[r2SCAN] Ti2PdN [P63/mmc], neutral Pd interstitial, 32-atom cell, from the pure elements (remark: doubtful): defect formation energy = 4.46 eV
[PBEsol] ScRu3Sn2 [P-3m1], neutral Ru vacancy (next to 6 Ru, 1 Sc and 7 Sn), 36-atom cell, from the pure elements: defect formation energy = 0.83 eV
[SCAN] ordered Sn0.25Si0.75 [No. 6], neutral point defect V_Sn (site 1 of 3), 24-atom cell, Si-rich (remark: doubtful: it includes the strain energy of another functional's geometry): defect formation energy = 1.41 eV
[HSE06] Zr2BTe [P63/mmc], neutral B vacancy, 32-atom cell, from the pure elements (remark: doubtful: it includes the strain energy of another functional's geometry): defect formation energy = 1.95 eV
[SevenNet-l3i5 (machine-learned potential)] La2NiN2 [I4/mmm], neutral Ni-on-N antisite, 25-atom cell, from the pure elements: defect formation energy = 3.36 eV
[OFR2] ordered In0.5Al0.5As0.25Sb0.75 [No. 6], neutral point defect As_Al (next to 1 As and 3 Sb), 32-atom cell, from the pure elements (remark: doubtful: it includes the strain energy of another functional's geometry): defect formation energy = 1.57 eV
[BEEF-vdW] BiSb5Se2Te7 [No. 156], neutral point defect Te_Sb (site 4 of 5), 45-atom cell, from the pure elements (remark: doubtful: it includes the strain energy of another functional's geometry): defect formation energy = 1.17 eV
[r2SCAN] silver vanadium selenide (Ag3VSe4) [No. 215], neutral vanadium-on-silver antisite defect, 32-atom cell, from the pure elements: defect formation energy = -1.09 eV
[r2SCAN] calcium bismuth oxide (Ca4Bi6O13) [No. 38], neutral point defect V_O (site 1 of 5), 46-atom cell, from the pure elements: defect formation energy = 2.16 eV
[HSE06] intermetallic MoRu4Al3 [No. 123], neutral point defect V_Al (site 2 of 3), 32-atom cell, from the pure elements (remark: doubtful: it includes the strain energy of another functional's geometry): defect formation energy = 5.46 eV
[PBEsol] zirconium oxide (Zr2O) [No. 162], neutral point defect O_i, 27-atom cell, Zr-rich: defect formation energy = 1.01 eV
[r2SCAN+D3(BJ)-ATM] intermetallic Ti7Al6 [No. 166], neutral point defect V_Ti (14-fold site), 52-atom cell, Ti-rich: defect formation energy = 2.36 eV
[PBEsol] Cd5Hg2S6Se [No. 44], neutral point defect S_Hg (next to 4 S), 28-atom cell, from the pure elements (remark: doubtful: the cell, or its vacuum, may be too small for this result): defect formation energy = 1.78 eV
[MACE-MPA-0 (machine-learned potential)] ruthenium cobalt nickel silicide (RuCoNi2Si8) [No. 139], neutral point defect Ni_Si (site 2 of 2), 24-atom cell, from the pure elements: defect formation energy = 0.23 eV
[LDA] VCuGa2 [P4/mmm], neutral Ga vacancy, 32-atom cell, from the pure elements (remark: doubtful: it includes the strain energy of another functional's geometry): defect formation energy = 1.91 eV
[PBEsol] Hf6NiTe2 [P31m], neutral Te interstitial, 27-atom cell, from the pure elements: defect formation energy = 2.94 eV
[PET-OMat-S (machine-learned potential)] intermetallic Au5Al [No. 189], neutral point defect V_Al, 36-atom cell, Au-rich: defect formation energy = 0.38 eV
[SevenNet-0 (machine-learned potential)] vanadium selenide (V5Se8) [No. 12], neutral point defect Se_V (site 2 of 3), 26-atom cell, Se-rich: defect formation energy = 0.79 eV
[LAK] ordered Cd0.25Zn0.75S0.75Se0.25 [No. 156], neutral point defect Cd_Zn (next to 1 S and 3 Se), 32-atom cell, from the pure elements (remark: doubtful: it includes the strain energy of another functional's geometry): defect formation energy = 0.79 eV
[HSE06] Ti2RhNiSb2 [R3m], neutral Ti vacancy (10-fold site), 24-atom cell, from the pure elements (remark: doubtful: it includes the strain energy of another functional's geometry): defect formation energy = -0.52 eV
[vdW-DF] ordered MgS0.25Te0.75 [No. 25], neutral point defect V_Mg (next to 4 Te), 32-atom cell, from the pure elements (remark: doubtful: it includes the strain energy of another functional's geometry): defect formation energy = 3.54 eV
[r2SCAN] scandium zinc selenide (Sc6ZnSe5) [No. 12], neutral point defect V_Sc (site 2 of 2), 36-atom cell, from the pure elements: defect formation energy = 1.73 eV
[HSE06] calcium bismuth oxide (CaBi2O6) [No. 136], neutral point defect V_Bi, 36-atom cell, from the pure elements (remark: doubtful: it includes the strain energy of another functional's geometry): defect formation energy = 10.42 eV
[PET-OMat-S (machine-learned potential)] LaScGa2 [Fm-3m], neutral H interstitial, 32-atom cell, from the pure elements: defect formation energy = 0.11 eV
[PBEsol] intermetallic Fe3Co2Ga3 [No. 160], neutral point defect V_Co (8-fold site), 48-atom cell, from the pure elements: defect formation energy = 1.02 eV
[r2SCAN] Sn4Ge4SeTe7 [P1], neutral Sn-on-Te antisite (site 6 of 7), 32-atom cell, from the pure elements (remark: doubtful): defect formation energy = 1.43 eV
[r2SCAN] ordered InP0.625As0.25Sb0.125 [No. 38], neutral point defect Sb_In (site 2 of 4), 32-atom cell, from the pure elements (remark: doubtful): defect formation energy = 1.98 eV
[r2SCAN] ordered W0.1875Mo0.8125 [No. 38], neutral point defect Mo_W (next to 7 Mo and 1 W), 32-atom cell, Mo-rich: defect formation energy = 0.00 eV
[WC] ordered Ga0.25Al0.75As [No. 160], neutral point defect V_As (site 8 of 8), 48-atom cell, from the pure elements (remark: doubtful: it includes the strain energy of another functional's geometry): defect formation energy = 3.70 eV
[PBEsol] ScIn3GaN5 [R3m], neutral N vacancy (next to 1 Ga and 3 In), 30-atom cell, from the pure elements: defect formation energy = 1.70 eV
[optB88-vdW] intermetallic Y5Rh2Au [No. 69], neutral point defect V_Rh, 32-atom cell, from the pure elements (remark: doubtful: it includes the strain energy of another functional's geometry): defect formation energy = 2.68 eV
[r2SCAN] intermetallic Ni4Zn [No. 166], neutral point defect Zn_Ni (next to 9 Ni and 3 Zn), 35-atom cell, Ni-rich (remark: doubtful): defect formation energy = -0.12 eV